MS-B86bl predicts that Lu replacing Sc in ScNi₂Al₂ (space group P4/nmm) (sublattice concentration 1/8) (remark: doubtful: it includes the strain energy of another functional's geometry) has a substitution energy of -0.12 eV.